DFT results

BaCaB₄C₄ (space group P4/mbm); DFT-r2SCAN; modulus of rigidity: 90 GPa; Young's modulus: 221 GPa
Lu₂AlCr₆N₉ (space group R3̄); DFT-HSE06; formation energy per atom: -1.01 eV atom⁻¹
MgZr₃N₄ (space group I4/mmm); DFT-r2SCAN; bulk elastic modulus: 240 GPa
MnFeO₃ (space group Cc); r2SCAN+U; formation energy per atom: -1.83 eV atom⁻¹